Calculated properties

We ran r2SCAN on alpha′-FeCo and found that its electronic density of states near the Fermi level (within about 0.2 eV) is 0.363 states/eV per atom, its degree of spin polarisation around EF is -23.84 % and its highest spin moment of any atom is 3.044 μB. When it is measured, the ordered moment is 2.9 μB (for Fe).